First-principles data

Calculations on a neutral Zn-site vacancy (V_Zn) (site 1 of 2) in CdHg2Zn2Te5 (No. 44) (30-atom cell, μi = μi(pure element)) with DFT (LDA) (remark: doubtful: it includes the strain energy of another functional's geometry) yield a formation enthalpy of 2.2 eV.
With DFT (r2SCAN), we obtain for a neutral Ti-site vacancy (V_Ti) (8-fold site) in Ti5Ge3 (No. 193) (32-atom simulation cell, Ge-rich chemical potentials) a formation enthalpy of 1.2 eV.
Calculations on a neutral Sb antisite on the As site (Sb_As) in In2GaAs2Sb (No. 8) (30-atom cell, μi = μi(pure element)) with DFT-PBE (remark: doubtful) yield a formation enthalpy of 0.4 eV.
With SCAN, we obtain for neutral interstitial O (O_i) in Tl3Br2I (No. 187) (24-atom cell, μi = μi(pure element)) (remark: doubtful: it includes the strain energy of another functional's geometry) a formation enthalpy of 0.4 eV.
With SevenNet-0 (machine-learned potential), we obtain for a neutral N vacancy (site 3 of 3) in GaAl5N6 (P31m) (36-atom cell, from the pure elements) a formation enthalpy of 5.3 eV.
With SevenNet-l3i5+D3(BJ) (machine-learned potential), we obtain for a neutral O-site vacancy (V_O) (next to 2 Si) in SnGeSi2O8 (No. 71) (36-atom cell, μi = μi(pure element)) a formation enthalpy of 3.7 eV.
With MACE-MPA-0+D3(BJ) (machine-learned potential), we obtain for a neutral S-site vacancy (V_S) (site 3 of 6) in WMoS3Se (No. 156) (36-atom cell, μi = μi(pure element)) a formation enthalpy of 3.5 eV.
Calculations on a neutral O-site vacancy (V_O) (next to 1 Zr) in Pb2ZrTiO6 (No. 107) (30-atom cell, μi = μi(pure element)) with DFT-PBE yield a formation enthalpy of 5.1 eV.
Calculations on a neutral native N interstitial (N_i) in GaAlN2 (No. 166) (32-atom cell, μi = μi(pure element)) with DFT-PBEsol yield a formation enthalpy of 3.9 eV.
Calculations on a neutral native N interstitial (N_i) in Y3ScIn2N6 (No. 47) (24-atom cell, μi = μi(pure element)) with DFT (r2SCAN) yield a formation enthalpy of 1.5 eV.
Calculations on a neutral native O interstitial (O_i) in alpha-Ga2O3 (40-atom simulation cell, Ga-rich chemical potentials) with DFT-PBE (remark: doubtful: it includes the strain energy of another functional's geometry) yield a formation enthalpy of 6.3 eV.
Calculations on a neutral Te-site vacancy (V_Te) in Ge2STe (No. 8) (in-plane biaxial strain of -2%, (100) orientation (parent hexagonal {0001}), 36-atom simulation cell, elemental phases as reference) with DFT (r2SCAN) (remark: doubtful: it includes the strain energy of another functional's geometry) yield a formation enthalpy of 1.9 eV.
Calculations on a neutral Ni antisite on the Cu site (Ni_Cu) in Ni2CuAl3 (No. 99) (24-atom cell, μi = μi(pure element)) with vdW-DF-cx (remark: doubtful: it includes the strain energy of another functional's geometry) yield a formation enthalpy of -0.4 eV.
Calculations on a neutral Ti-site vacancy (V_Ti) (site 2 of 2) in Ti2NbTa2C5 (No. 8) (30-atom cell, μi = μi(pure element)) with PET-OMAD-S (machine-learned potential) yield a formation enthalpy of 6.4 eV.
With DFT-PBEsol, we obtain for a neutral Ca antisite on the Zn site (Ca_Zn) in CaHfIrZn (No. 216) (32-atom cell, μi = μi(pure element)) a formation enthalpy of 1.8 eV.
With SevenNet-l3i5 (machine-learned potential), we obtain for a neutral Sn antisite on the S site (Sn_S) in kesterite-type Cu2ZnSnS4 (32-atom cell, μi = μi(pure element)) a formation enthalpy of 1.8 eV.